An O atom (bonded to 1 In, 1 Ga and 2 Zn; 3.07 Å from the defect) at an O vacancy holding two H (charge +2; as one H on metal and a hydroxyl; the missing O was bonded to 1 In, 1 Ga and 2 Zn; nearest metals Ga at 1.9 Å, Zn at 2.1 Å, Zn at 2.5 Å, In at 2.6 Å and Ga at 3.5 Å) in amorphous InGaZnO4 (cooled at 3 K/ps) was studied in LAK on r²SCAN geometries (remark: such values missed their lab check; a learned potential made the glass; includes a lasting rearrangement of the glass), where its ¹⁷O NMR quadrupolar coupling parameter C_Q equals 2.32 MHz.